Relaxed structures from a DFT study of these cases:
- H2 adsorbed on AlN(0001), with NH2 on three in four of the top Al atoms and NH3 on the rest, carrying the product of Ru(C6H6)(chd) → Ru(C6H6)* + chd
- the reaction Ru(C6H6)* + H2 → Ru(C6H6)(H2) (which leaves the surface, with the co-reactant's H-H bond parted) on AlN(0001), with NH2 on three in four of the top Al atoms and NH3 on the rest, carrying the product of Ru(C6H6)(chd) → Ru(C6H6)* + chd
- the reaction Ru(C6H6)* + H2 → RuH(C6H6·H)* on AlN(0001), with NH2 on three in four of the top Al atoms and NH3 on the rest, carrying the product of Ru(C6H6)(chd) → Ru(C6H6)* + chd
- the reaction Ru(C6H6)* + H2 → Ru(H2)* + C6H6 (with the co-reactant's H-H bond parted) on AlN(0001), with NH2 on three in four of the top Al atoms and NH3 on the rest, carrying the product of Ru(C6H6)(chd) → Ru(C6H6)* + chd

They can include metastable forms and reference structures, such as a clean host or a free molecule. Learned potentials proposed many of the starting structures, and made any amorphous part.

A slab (48 Al, 6 C, 42 H, 60 N and 1 Ru atoms, net moment 0.5 μB), relaxed in r2SCAN+rVV10 with the first 57 atoms held:
157
Lattice="10.7517 0 0 -5.3759 9.3113 0 0 0 30" pbc="T T F"
H 1.787 0.009 6
H -0.886 1.552 6
H 1.786 3.095 6
H 7.163 3.113 6
H 4.49 4.656 6
H 1.787 6.216 6
H 7.163 6.199 6
H -0.885 7.759 6
H 1.787 9.303 6
N 7.169 0.002 7.022
N 4.48 1.552 7.023
N 9.854 1.552 7.022
N 1.793 3.106 7.022
N 7.169 3.103 7.022
N -0.896 4.656 7.023
N 4.478 4.656 7.022
N -3.583 6.209 7.023
N 1.793 6.206 7.022
N -0.897 7.76 7.023
N 4.48 7.759 7.023
N -3.583 9.31 7.023
Al 3.621 0.063 7.587
Al 0.896 1.552 7.617
Al 6.199 1.552 7.587
Al 3.62 3.04 7.587
Al -1.755 3.167 7.587
Al 0.823 4.656 7.587
Al 6.272 4.656 7.617
Al -1.755 6.144 7.587
Al 3.62 6.271 7.587
Al 0.896 7.76 7.617
Al 6.199 7.759 7.587
Al 3.621 9.248 7.587
N 3.584 0 9.482
N 8.96 0 9.482
N 0.896 1.552 9.482
N 6.272 1.552 9.482
N -1.792 3.104 9.482
N 3.584 3.104 9.482
N 0.896 4.656 9.482
N 6.272 4.656 9.482
N -1.792 6.208 9.482
N 3.584 6.208 9.482
N -4.48 7.759 9.482
N 0.896 7.759 9.482
Al 1.792 0 10.07
Al 7.168 0 10.07
Al -0.896 1.552 10.07
Al 4.48 1.552 10.07
Al 1.792 3.104 10.07
Al 7.168 3.104 10.07
Al -0.896 4.656 10.07
Al 4.48 4.656 10.07
Al -3.584 6.208 10.07
Al 1.792 6.208 10.07
Al -0.896 7.759 10.07
Al 4.48 7.759 10.07
N 1.791 0.005 11.956
N 7.164 -0.001 11.959
N -0.894 1.552 11.96
N 4.48 1.554 11.963
N 1.787 3.097 11.952
N 7.167 3.109 11.96
N -0.899 4.656 11.971
N 4.487 4.654 11.954
N 1.792 6.21 11.954
N 7.169 6.203 11.96
N -0.891 7.758 11.955
N 4.48 7.761 11.965
Al 8.955 0.005 12.559
Al 0.894 1.552 12.578
Al 6.275 1.558 12.562
Al 3.577 3.11 12.555
Al 8.955 3.096 12.566
Al 0.904 4.653 12.551
Al 6.271 4.656 12.583
Al -1.794 6.216 12.564
Al 3.585 6.199 12.552
Al -4.471 7.76 12.552
Al 0.897 7.757 12.565
Al -1.793 9.308 12.552
N 3.567 3.111 14.437
N 0.903 4.656 14.433
N 3.591 6.198 14.438
N -4.47 7.759 14.438
N 0.899 7.755 14.449
N -1.789 9.306 14.437
N 0.89 1.547 14.464
N 6.273 1.561 14.454
N 8.96 3.097 14.464
N 6.272 4.661 14.47
N -1.785 6.225 14.468
N 3.572 9.308 14.453
Al -0.889 4.656 14.949
Al 4.472 1.561 14.967
Al 4.483 7.752 14.951
Al 1.774 9.304 15.049
Al 1.793 0 15.055
Al 9.853 1.538 15.089
Al 1.778 3.103 15.073
Al 7.173 3.116 15.096
Al 4.479 4.644 15.076
Al -3.585 6.213 15.075
Al 1.803 6.207 15.053
Al -0.873 7.782 15.062
N 1.846 0.057 16.921
N 7.16 0.109 16.937
N 9.918 1.42 16.95
N 4.34 1.589 16.875
N 1.603 3.15 16.916
N 7.219 3.168 16.938
N 4.485 4.499 16.924
N -0.808 4.72 16.903
N 1.704 6.206 16.893
N 7.035 6.206 16.943
N 4.561 7.75 16.9
N -0.886 7.916 16.967
H 7.146 1.126 17.09
H 3.418 1.189 17.123
H 4.416 2.566 17.189
H 0.012 5.321 17.15
H 5.397 7.187 17.163
H -1.717 8.461 17.197
H 4.678 8.73 17.208
H 1.068 0.6 17.28
H -0.098 2.008 17.338
H -0.583 3.79 17.251
H -1.683 5.037 17.311
H 7.041 5.238 17.267
H 3.725 7.339 17.313
H 2.694 9.139 17.277
H 1.619 4.055 17.365
H 3.597 4.317 17.371
H -1.06 7.012 17.388
H 1.366 7.035 17.406
H -3.624 8.48 17.394
H 5.013 0.993 17.454
H 9.104 1.488 17.539
H 2.034 2.478 17.532
H 7.999 2.981 17.544
H 6.378 3.314 17.48
H 5.022 5.134 17.496
H 2.448 5.811 17.45
H -3.064 6.716 17.524
Ru 0.484 8.712 18.523
H 7.894 0.851 20.097
H 2.872 7.696 20.148
C 7.033 0.193 20.168
H -1.413 7.127 20.185
C 0.756 7.22 20.247
C -0.549 7.784 20.218
C 1.86 8.09 20.172
H 3.602 0.272 20.282
C 5.73 0.755 20.251
H 5.599 1.831 20.297
H 0.892 6.144 20.274
C -0.763 9.192 20.257

A slab (48 Al, 36 H and 60 N atoms), relaxed in r2SCAN+rVV10 with the first 57 atoms held:
144
Lattice="10.7517 0 0 -5.3759 9.3113 0 0 0 30" pbc="T T F"
H 1.787 0.009 6
H -0.886 1.552 6
H 1.786 3.095 6
H 7.163 3.113 6
H 4.49 4.656 6
H 1.787 6.216 6
H 7.163 6.199 6
H -0.885 7.759 6
H 1.787 9.303 6
N 7.169 0.002 7.022
N 4.48 1.552 7.023
N 9.854 1.552 7.022
N 1.793 3.106 7.022
N 7.169 3.103 7.022
N -0.896 4.656 7.023
N 4.478 4.656 7.022
N -3.583 6.209 7.023
N 1.793 6.206 7.022
N -0.897 7.76 7.023
N 4.48 7.759 7.023
N -3.583 9.31 7.023
Al 3.621 0.063 7.587
Al 0.896 1.552 7.617
Al 6.199 1.552 7.587
Al 3.62 3.04 7.587
Al -1.755 3.167 7.587
Al 0.823 4.656 7.587
Al 6.272 4.656 7.617
Al -1.755 6.144 7.587
Al 3.62 6.271 7.587
Al 0.896 7.76 7.617
Al 6.199 7.759 7.587
Al 3.621 9.248 7.587
N 3.584 0 9.482
N 8.96 0 9.482
N 0.896 1.552 9.482
N 6.272 1.552 9.482
N -1.792 3.104 9.482
N 3.584 3.104 9.482
N 0.896 4.656 9.482
N 6.272 4.656 9.482
N -1.792 6.208 9.482
N 3.584 6.208 9.482
N -4.48 7.759 9.482
N 0.896 7.759 9.482
Al 1.792 0 10.07
Al 7.168 0 10.07
Al -0.896 1.552 10.07
Al 4.48 1.552 10.07
Al 1.792 3.104 10.07
Al 7.168 3.104 10.07
Al -0.896 4.656 10.07
Al 4.48 4.656 10.07
Al -3.584 6.208 10.07
Al 1.792 6.208 10.07
Al -0.896 7.759 10.07
Al 4.48 7.759 10.07
N 1.794 0.006 11.949
N -0.891 1.547 11.949
N 1.786 3.103 11.949
N 7.17 3.11 11.949
N 4.484 4.651 11.949
N 1.794 6.214 11.949
N 7.162 6.206 11.949
N -0.891 7.755 11.949
N 1.786 9.31 11.949
N 4.48 1.552 11.959
N -0.896 4.656 11.959
N 4.48 7.759 11.959
Al 8.951 0.003 12.562
Al 0.896 1.552 12.582
Al 6.28 1.558 12.562
Al 3.575 3.107 12.562
Al 8.961 3.094 12.562
Al 0.904 4.662 12.562
Al 6.272 4.656 12.582
Al -1.801 6.211 12.562
Al 3.586 6.198 12.562
Al -4.472 7.766 12.562
Al 0.896 7.759 12.582
Al -1.79 9.302 12.562
N 6.28 1.572 14.443
N -1.779 3.087 14.444
N 3.563 3.101 14.444
N 0.904 4.676 14.444
N -1.813 6.204 14.444
N 3.597 6.191 14.444
N -4.472 7.779 14.444
N -1.778 9.295 14.444
N 3.563 9.308 14.443
N 0.896 1.552 14.459
N 6.272 4.656 14.459
N 0.896 7.76 14.46
Al 4.48 1.552 14.96
Al -0.896 4.655 14.961
Al 4.48 7.76 14.961
Al 1.811 0.016 15.081
Al 7.146 0.009 15.08
Al 9.86 1.529 15.08
Al 1.77 3.112 15.081
Al 7.186 3.119 15.08
Al 4.484 4.633 15.08
Al 1.81 6.223 15.081
Al 7.146 6.216 15.081
Al -0.892 7.736 15.081
N 6.953 0.051 16.924
N 1.951 0.16 16.923
N 9.922 1.339 16.923
N 4.484 1.552 16.888
N 1.578 3.159 16.924
N 7.324 3.263 16.923
N 4.541 4.441 16.923
N -0.897 4.655 16.889
N 6.952 6.262 16.924
N 1.948 6.366 16.924
N -0.833 7.545 16.924
N 4.482 7.761 16.888
H 5.256 0.943 17.195
H 3.571 1.189 17.198
H 4.627 2.525 17.195
H -0.128 4.044 17.199
H -1.811 4.294 17.196
H -0.752 5.627 17.197
H 5.252 7.149 17.196
H 3.569 7.401 17.2
H 4.627 8.733 17.195
H 1.095 0.316 17.44
H 7.217 0.875 17.442
H 9.08 1.148 17.445
H -0.254 2.001 17.429
H 1.876 2.34 17.439
H 7.919 2.626 17.431
H 6.466 3.417 17.437
H 1.827 3.995 17.432
H 3.695 4.243 17.436
H 5.109 5.104 17.436
H 7.243 5.437 17.435
H 2.547 5.734 17.435
H 1.09 6.52 17.439
H -3.544 7.092 17.436
H -1.678 7.348 17.438
H -0.265 8.209 17.435
H 1.864 8.532 17.427
H -2.828 8.836 17.431

A molecule (6 C, 8 H and 1 Ru atoms), relaxed in r2SCAN+rVV10:
15
pbc="F F F"
Ru 0.555 -0.636 -1.79
C -1.235 0.893 -0.417
C -0.428 1.615 0.423
C 0.515 0.972 1.272
C 0.703 -0.376 1.184
C 0.002 -1.159 0.207
C -1.052 -0.523 -0.55
H -2.023 1.383 -0.976
H -0.553 2.69 0.489
H 1.074 1.56 1.988
H 1.393 -0.877 1.853
H -0.004 -2.235 0.328
H -1.841 -1.125 -1.004
H 1.065 -2.108 -1.903
H 1.827 -0.073 -1.103

A slab (48 Al, 6 C, 42 H, 60 N and 1 Ru atoms), relaxed in r2SCAN+rVV10 with the first 57 atoms held:
157
Lattice="10.7517 0 0 -5.3759 9.3113 0 0 0 30" pbc="T T F"
H 1.787 0.009 6
H -0.886 1.552 6
H 1.786 3.095 6
H 7.163 3.113 6
H 4.49 4.656 6
H 1.787 6.216 6
H 7.163 6.199 6
H -0.885 7.759 6
H 1.787 9.303 6
N 7.169 0.002 7.022
N 4.48 1.552 7.023
N 9.854 1.552 7.022
N 1.793 3.106 7.022
N 7.169 3.103 7.022
N -0.896 4.656 7.023
N 4.478 4.656 7.022
N -3.583 6.209 7.023
N 1.793 6.206 7.022
N -0.897 7.76 7.023
N 4.48 7.759 7.023
N -3.583 9.31 7.023
Al 3.621 0.063 7.587
Al 0.896 1.552 7.617
Al 6.199 1.552 7.587
Al 3.62 3.04 7.587
Al -1.755 3.167 7.587
Al 0.823 4.656 7.587
Al 6.272 4.656 7.617
Al -1.755 6.144 7.587
Al 3.62 6.271 7.587
Al 0.896 7.76 7.617
Al 6.199 7.759 7.587
Al 3.621 9.248 7.587
N 3.584 0 9.482
N 8.96 0 9.482
N 0.896 1.552 9.482
N 6.272 1.552 9.482
N -1.792 3.104 9.482
N 3.584 3.104 9.482
N 0.896 4.656 9.482
N 6.272 4.656 9.482
N -1.792 6.208 9.482
N 3.584 6.208 9.482
N -4.48 7.759 9.482
N 0.896 7.759 9.482
Al 1.792 0 10.07
Al 7.168 0 10.07
Al -0.896 1.552 10.07
Al 4.48 1.552 10.07
Al 1.792 3.104 10.07
Al 7.168 3.104 10.07
Al -0.896 4.656 10.07
Al 4.48 4.656 10.07
Al -3.584 6.208 10.07
Al 1.792 6.208 10.07
Al -0.896 7.759 10.07
Al 4.48 7.759 10.07
N 1.789 0.007 11.947
N 1.787 3.099 11.95
N 4.487 4.65 11.949
N 1.795 6.21 11.945
N 7.164 6.202 11.949
N -0.894 7.758 11.949
N 7.163 0 11.953
N -0.896 1.55 11.955
N 4.482 1.556 11.954
N 7.169 3.108 11.956
N -0.896 4.655 11.959
N 4.48 7.762 11.957
Al 3.582 0.003 12.552
Al 8.953 0.003 12.568
Al 0.892 1.553 12.584
Al 6.275 1.558 12.572
Al 3.577 3.107 12.568
Al 8.959 3.099 12.575
Al 0.903 4.658 12.56
Al 6.272 4.654 12.589
Al -1.799 6.209 12.557
Al 3.589 6.197 12.557
Al -4.472 7.761 12.556
Al 0.898 7.755 12.566
N 3.585 0.005 14.427
N 3.565 3.102 14.45
N 0.903 4.67 14.437
N -1.8 6.212 14.443
N 3.602 6.192 14.432
N 0.893 7.75 14.44
N -4.469 7.765 14.433
N 0.885 1.551 14.464
N 6.274 1.561 14.46
N -1.781 3.103 14.465
N 6.275 4.655 14.469
N 3.565 9.305 14.457
Al 4.477 1.555 15.002
Al -0.887 4.672 14.975
Al -0.892 7.768 15.019
Al 4.486 7.751 14.968
Al 1.795 0.004 15.065
Al 9.849 1.537 15.098
Al 1.769 3.108 15.078
Al 7.18 3.116 15.105
Al 4.483 4.637 15.086
Al 1.815 6.218 15.072
Al 7.158 6.216 15.083
Al 1.765 9.297 15.064
N 7.046 0.037 16.939
N 1.811 0.152 16.915
N 9.864 1.39 16.948
N 4.364 1.564 16.922
N 1.547 3.184 16.918
N 7.29 3.23 16.947
N 4.517 4.461 16.924
N -0.826 4.669 16.926
N 6.985 6.198 16.933
N 1.94 6.303 16.885
N 4.549 7.732 16.9
N -1.011 7.834 16.888
H 3.392 1.289 17.147
H -0.134 3.919 17.137
H -1.674 8.574 17.11
H 0.943 0.593 17.211
H 7.032 1.016 17.219
H 4.53 2.53 17.233
H -1.482 7.008 17.238
H 5.364 7.143 17.168
H 3.672 7.32 17.239
H 4.673 8.692 17.243
H -1.747 4.43 17.304
H 7.11 5.255 17.294
H 1.752 4.071 17.362
H 3.667 4.233 17.418
H -0.442 5.496 17.38
H 2.608 5.765 17.417
H 2.492 8.948 17.374
H 4.941 0.892 17.538
H 9.029 1.197 17.477
H -0.32 2.045 17.471
H 1.853 2.432 17.52
H 7.962 2.698 17.478
H 6.436 3.335 17.48
H 5.064 5.102 17.483
H -3.473 8.66 17.519
H -3.276 6.819 17.559
H 1.326 6.771 17.563
Ru 0.339 8.467 18.47
H 2.838 8.901 19.888
H -1.527 6.787 19.963
C -0.55 7.263 20.036
C 1.86 8.432 19.998
C -0.528 8.667 20.346
C 0.757 9.29 20.337
C 0.598 6.428 20.378
C 1.817 7.018 20.363
H 6.263 1.037 20.535
H -1.436 9.226 20.542
H 0.467 5.383 20.646
H 2.725 6.478 20.616

A slab (48 Al, 36 H and 60 N atoms), relaxed in r2SCAN+rVV10 with the first 57 atoms held:
144
Lattice="10.7517 0 0 -5.3759 9.3113 0 0 0 30" pbc="T T F"
H 1.787 0.009 6
H -0.886 1.552 6
H 1.786 3.095 6
H 7.163 3.113 6
H 4.49 4.656 6
H 1.787 6.216 6
H 7.163 6.199 6
H -0.885 7.759 6
H 1.787 9.303 6
N 7.169 0.002 7.022
N 4.48 1.552 7.023
N 9.854 1.552 7.022
N 1.793 3.106 7.022
N 7.169 3.103 7.022
N -0.896 4.656 7.023
N 4.478 4.656 7.022
N -3.583 6.209 7.023
N 1.793 6.206 7.022
N -0.897 7.76 7.023
N 4.48 7.759 7.023
N -3.583 9.31 7.023
Al 3.621 0.063 7.587
Al 0.896 1.552 7.617
Al 6.199 1.552 7.587
Al 3.62 3.04 7.587
Al -1.755 3.167 7.587
Al 0.823 4.656 7.587
Al 6.272 4.656 7.617
Al -1.755 6.144 7.587
Al 3.62 6.271 7.587
Al 0.896 7.76 7.617
Al 6.199 7.759 7.587
Al 3.621 9.248 7.587
N 3.584 0 9.482
N 8.96 0 9.482
N 0.896 1.552 9.482
N 6.272 1.552 9.482
N -1.792 3.104 9.482
N 3.584 3.104 9.482
N 0.896 4.656 9.482
N 6.272 4.656 9.482
N -1.792 6.208 9.482
N 3.584 6.208 9.482
N -4.48 7.759 9.482
N 0.896 7.759 9.482
Al 1.792 0 10.07
Al 7.168 0 10.07
Al -0.896 1.552 10.07
Al 4.48 1.552 10.07
Al 1.792 3.104 10.07
Al 7.168 3.104 10.07
Al -0.896 4.656 10.07
Al 4.48 4.656 10.07
Al -3.584 6.208 10.07
Al 1.792 6.208 10.07
Al -0.896 7.759 10.07
Al 4.48 7.759 10.07
N 1.794 0.006 11.949
N -0.891 1.547 11.949
N 1.785 3.102 11.949
N 7.17 3.11 11.949
N 4.484 4.651 11.949
N 1.794 6.214 11.949
N 7.162 6.206 11.949
N -0.891 7.755 11.949
N 1.786 9.31 11.949
N 4.48 1.552 11.959
N -0.896 4.656 11.959
N 4.48 7.76 11.959
Al 8.951 0.004 12.562
Al 0.896 1.552 12.582
Al 6.279 1.558 12.562
Al 3.575 3.107 12.562
Al 8.962 3.094 12.562
Al 0.904 4.662 12.562
Al 6.272 4.656 12.582
Al -1.801 6.211 12.562
Al 3.586 6.198 12.562
Al -4.472 7.766 12.562
Al 0.896 7.759 12.582
Al -1.79 9.302 12.562
N 6.28 1.572 14.444
N -1.779 3.088 14.444
N 3.563 3.101 14.443
N 0.904 4.676 14.444
N -1.813 6.205 14.444
N 3.597 6.191 14.444
N -4.472 7.779 14.444
N -1.779 9.295 14.443
N 3.563 9.308 14.444
N 0.896 1.552 14.459
N 6.272 4.656 14.46
N 0.896 7.759 14.46
Al 4.48 1.552 14.96
Al -0.896 4.656 14.96
Al 4.48 7.76 14.96
Al 1.81 0.015 15.08
Al 7.145 0.008 15.081
Al 9.86 1.529 15.081
Al 1.769 3.112 15.08
Al 7.186 3.119 15.081
Al 4.484 4.632 15.08
Al 1.81 6.223 15.081
Al 7.145 6.216 15.081
Al -0.892 7.737 15.081
N 6.949 0.054 16.924
N 1.943 0.161 16.924
N 9.911 1.334 16.924
N 4.475 1.554 16.888
N 1.572 3.155 16.923
N 7.322 3.263 16.924
N 4.537 4.439 16.923
N -0.896 4.654 16.889
N 6.949 6.259 16.924
N 1.943 6.369 16.924
N -0.84 7.546 16.924
N 4.479 7.755 16.888
H 5.243 0.944 17.2
H 3.56 1.192 17.194
H 4.617 2.527 17.195
H -0.127 4.041 17.194
H -1.81 4.294 17.197
H -0.75 5.625 17.2
H 5.249 7.142 17.193
H 3.565 7.393 17.195
H 4.624 8.726 17.2
H 1.08 0.321 17.43
H 7.195 0.888 17.436
H 9.06 1.126 17.425
H -0.286 2.001 17.445
H 1.857 2.327 17.431
H 7.917 2.627 17.435
H 6.463 3.418 17.437
H 1.826 3.981 17.443
H 3.686 4.245 17.429
H 5.099 5.105 17.439
H 7.238 5.433 17.434
H 2.525 5.73 17.444
H 1.081 6.538 17.427
H -3.549 7.088 17.44
H -1.689 7.342 17.43
H -0.283 8.214 17.441
H 1.864 8.545 17.44
H -2.846 8.834 17.439

A molecule (6 C, 8 H and 1 Ru atoms), relaxed in r2SCAN+rVV10:
15
pbc="F F F"
Ru 0.014 -0.613 -1.021
C 1.192 -0.308 0.765
C 0.066 -1.015 1.232
C -1.223 -0.551 0.866
C -1.428 0.677 0.195
C -0.298 1.377 -0.278
C 1.019 0.893 0.007
H 2.189 -0.684 0.953
H 0.181 -1.947 1.767
H -2.085 -1.159 1.117
H -2.428 1.013 -0.043
H -0.42 2.27 -0.877
H 1.882 1.414 -0.386
H 0.081 -0.065 -2.529
H 1.258 -1.302 -1.767
